Computed values

[rev-vdW-DF2] MoOBr adsorbed on Si-terminated Mo3Si(110) precovered with 8.9 O per nm², 1.35 nm² cell (remark: the surface itself rearranges; the layer has a lower arrangement that the search missed): nearest-neighbour Mo_ads–Si_surf distance = 2.39 angstrom, shortest adsorbate-surface Mo-Mo bond length = 2.74 angstrom, nearest-neighbour O_ads–Si_surf distance = 1.66 angstrom, Mo–Br bond length in the adsorbate = 2.42 angstrom, Mo–O bond length in the adsorbate = 1.92 angstrom